First-principles data

LAK on r²SCAN geometries predicts that a Ga atom (bonded to 4 O; 2.26 Å from the defect) at interstitial H (charge -1; as a hydroxyl; nearest metals Ga at 2.3 Å, Ga at 2.5 Å, Ga at 2.6 Å, Zn at 2.7 Å and Ga at 2.9 Å) in amorphous gallium zinc oxide with an atomic Ga:Zn ratio of 5:1 (remark: such values missed their lab check; a learned potential made the glass; metals trap two of the electrons) has a quadrupole coupling C_Q of ⁷¹Ga of 9.9 MHz. HSE06 on r²SCAN geometries predicts that a Ga atom (neighbours O at 1.81, 1.83, 1.88 and 2.07 Å; nearest metal Ga at 2.84 Å; 2.88 Å from the defect) at an O vacancy (charge +2; the missing O was bonded to 1 In and 2 Ga; nearest metals In at 2.3 Å, Ga at 2.5 Å, Ga at 2.9 Å, Ga at 3.1 Å and Ga at 3.3 Å) in amorphous indium gallium oxide with an atomic In:Ga ratio of 1:5 (remark: such values missed their lab check; a learned potential made the glass; includes a lasting rearrangement of the glass) has a quadrupole coupling C_Q of ⁷¹Ga of 36.2 MHz and a field-gradient asymmetry η of 0.65. HSE06 on r²SCAN geometries gives a Ga atom (bonded to 4 O; 3.58 Å from the defect) at an O vacancy (charge +2; the missing O was bonded to 3 Ga; nearest metals Ga at 1.6 Å, Ga at 2.0 Å, Ga at 2.1 Å, Ga at 3.6 Å and Ga at 3.6 Å) in amorphous form of Ga2O3 (remark: such values missed their lab check; a learned potential made the glass; includes a lasting rearrangement of the glass) a quadrupole coupling C_Q of ⁷¹Ga of 10.7 MHz.